1. P-3m1 Rb2PtC2(10-10) on Pm-3m SrTiO3(110): r2SCAN+rVV10 with HSE06 band edges ΔE<sub>v</sub> (Rb<sub>2</sub>PtC<sub>2</sub> relative to SrTiO<sub>3</sub>) 3.14 eV, ΔE<sub>c</sub> (Rb<sub>2</sub>PtC<sub>2</sub> relative to SrTiO<sub>3</sub>) 1.29 eV
2. ZnGeAs<sub>2</sub>(110) (I-42d) grown on MgSiAs<sub>2</sub>(110) (I-42d): r2SCAN+rVV10 with HSE06 band edges (remark: not checked against measurements) ΔE<sub>v</sub> (ZnGeAs<sub>2</sub> relative to MgSiAs<sub>2</sub>) 0.67 eV, ΔE<sub>c</sub> (ZnGeAs<sub>2</sub> relative to MgSiAs<sub>2</sub>) -0.06 eV